First-principles data

r²SCAN+D3(BJ) run on C₄Cl₃CoO₄Si in R3, #146 finished: E_f = -0.94 eV per atom